Computed values

| Compound | Symmetry | Case | Method | Remark | Result |
|---|---|---|---|---|---|
| wurtzite AlN containing 16.7 at.% indium relative to total cations | - | (0001) film at -1% biaxial strain, one quasi-random Al40In8N48 cell | r²SCAN+rVV10 | - | mass density 4.216 g/cm^3; effective polar-mode frequency perpendicular to the c-axis 646 1/cm; effective polar phonon frequency for E ∥ c 596 1/cm |
| reaction OsF2(g) → OsF(g) + F(g) | - | - | r²SCAN-D4//ωB97X-D3(BJ) | not checked against measurements; includes a large, rough spin-orbit shift | bond strength (BDE, 0 K) 5.25 eV |
| gas-phase dissociative electron attachment e⁻ + CH2OMe → OCH3 + CH2⁻ | - | parent molecule: methoxymethyl radical | CCSD(T)//ωB97X-D3(BJ) | not checked against measurements | thermodynamic threshold (T = 0 K) 3.51 eV |
| BH3(ads) on Ir(211) | - | - | detailed balance with unit sticking on RPBE//rev-vdW-DF2 | the same calculation in rev-vdW-DF2 missed its lab check on binding energies; some starts fell apart, so it may be short-lived | base-10 logarithm of the desorption rate constant in s⁻¹ at 200 °C -3.5; base-10 logarithm of the desorption rate constant in s⁻¹ at 300 °C 0.0; base-10 logarithm of the desorption rate constant in s⁻¹ at 400 °C 2.4 |
| amorphous Si3N4 functionalized with NH2 (4.3/nm²) and NH (4.3/nm²) | - | etch step (*N)3Si(NH2) + HF(g) → (*N)3SiF + NH3(g) (HF replacing NH2), at the Si that starts bonded to N at 1.72, N at 1.75, N at 1.77 and N at 1.77 Å, whose 1.72 Å bond breaks, 1.16 nm² cell | HSE06-D3(BJ)//r²SCAN+rVV10 with a CCSD(T) cluster correction | r2SCAN+rVV10 missed its lab check on barriers; its edge-sharing tetrahedra may be unusually reactive; one patch of a glass that a learned potential made; one site of one small amorphous model; the surface is metastable, as it has a lower form | barrier height ΔE‡ above the adsorbed pre-reaction complex 1.11 eV; transition-state energy relative to the separated reactants 0.27 eV; reverse barrier from the adsorbed products 1.65 eV |
| melt-quenched amorphous InGaZnO4 (quench rate 270 K/ps) | - | O atom (bonded to 2 Ga and 1 Zn; 3.10 Å from the defect) at interstitial H (charge +1; as a hydroxyl; nearest metals Ga at 2.3 Å, Zn at 2.5 Å, Zn at 2.7 Å, In at 2.8 Å and In at 3.5 Å) | r²SCAN | such values missed their lab check; a learned potential made the glass; includes a lasting rearrangement of the glass | ¹⁷O quadrupole coupling constant (C_Q) 5.06 MHz; ηQ 0.48 |
| the gas-phase ligand exchange Ru(C2H5)Cp(CO)2 + SiH3N(CH3)2 → Ru(N(CH3)2)Cp(CO)2 + SiH3CH2CH3 | - | - | PW6B95-D3(BJ)//ωB97X-D3(BJ) | not checked against measurements; part of the path wasn't followed, so the barrier may be higher | enthalpy of activation at 298 K measured from the separated reactants along the singlet path 239.5 kJ mol⁻¹ |
| amorphous In-Zn oxide (In:Zn = 1:3) | - | Zn atom (neighbours O at 1.82, 1.84 and 1.96 Å; nearest metal Zn at 2.68 Å; 2.73 Å from the defect) at an O vacancy (charge +2; the missing O was bonded to 1 In and 3 Zn; nearest metals In at 2.1 Å, Zn at 2.3 Å, Zn at 2.7 Å, Zn at 3.1 Å and Zn at 3.2 Å) | r²SCAN ΔSCF | not checked against measurements; a learned potential made the glass; without the cell's charged background, about 0.2 eV higher per unit of positive charge | Zn 2p XPS binding energy shift vs. the mean over Zn atoms in the defect-free film 0.61 eV |
| an intermediate of the gas-phase ligand exchange NbBr5 + Al(C2H5)3 → Nb(C2H5)Br4 + Al(C2H5)2Br | - | singlet, with both the old and the new bonds | ωB97X-D3(BJ) | - | scissile Nb–Br bond distance 2.68 angstrom; MBO of the Nb–Br bond that breaks in the reaction 0.69; scissile Al–C bond distance 2.15 angstrom; MBO of the Al–C bond that breaks in the reaction 0.46; Nb–C distance (bond formed in the reaction) 2.39 angstrom; Nb-C Mayer bond order (bond formed by the reaction) 0.66 |
| amorphous indium gallium zinc oxide with an atomic ratio of In:Ga:Zn = 3:1:2 | - | O atom (bonded to 3 In and 1 Zn; 3.05 Å from the defect) at an O vacancy holding two H (charge 0; as two H on metals; the missing O was bonded to 1 In, 1 Ga and 2 Zn; nearest metals Zn at 1.9 Å, Ga at 1.9 Å, Zn at 2.2 Å, In at 2.8 Å and Ga at 3.4 Å) | r²SCAN | such values missed their lab check; a learned potential made the glass | ¹⁷O quadrupole coupling constant (C_Q) 4.06 MHz; ηQ 0.20 |
| YAl3N4 | Cm, No. 8 | yttrium-site silicon, an ordered alloy, in the growth that favours it most, with chemical potentials relative to the elements of -0.15 eV for Si and -1.69 eV for Y | r²SCAN with HSE06 band edges | the host itself is unstable; the chemical potentials are unsure; not checked against measurements | ΔEf(q = +1) with the Fermi energy at the VBM -4.93 eV; formation energy with the Fermi level at midgap -3.08 eV |
| cyclo[CCH(O)CH2CHCHCH]* + O* → cyclo[CCH(O)CHCHCHCH]* + OH* on Ru(10-11) | - | - | r²SCAN+rVV10//rev-vdW-DF2 | not checked against measurements | reaction energy relative to isolated adsorbed species, without coadsorbate interactions 0.02 eV |